Computed values

baddeleyite (ZrO₂), Zr-site Ge paired with Zr-site La, charge 0, spin 1/2, about C1 symmetry, nucleus: Zr with 7 O at 2.02 to 2.37 Å, 2.13 Å from the atom with the most spin; HSE06 hybrid DFT (remark: a lower, rearranged state exists; the isotropic part lacks core polarization); axial hyperfine parameter b of ⁹¹Zr (defined by A∥ = a + 2b): -0.73 MHz